Computed values

* bilayer of α-In2Se3-type In2Te3 (fourfold side down) on α-In2Se3-type In2Te3 (fourfold side up) with its upper layer shifted 7/12 of the cell's long diagonal from AcBbA AcCbA stacking, sites lettered from the bottom, anions in capitals, AcBbA BaAcB is at 1/3: r²SCAN+rVV10 (remark: not checked against measurements) energy relative to AcBbA BaAcB stacking 7.91 meV per unit cell, interlayer distance between facing atomic planes 3.393 Å
* bilayer of α-In2Se3-type Al2Se3 (fourfold side down) on α-In2Se3-type Al2Se3 (fourfold side up) midway between AcBbA BaAcB and AcBbA CbBaC stacking, atomic planes listed from the bottom, A/B/C for anions and a/b/c for cations: rev-vdW-DF2 (remark: not checked against measurements; sensitive to the choice of valence shells) energy relative to AcBbA BaAcB stacking 12.10 meV per unit cell, interlayer distance between facing atomic planes 3.396 Å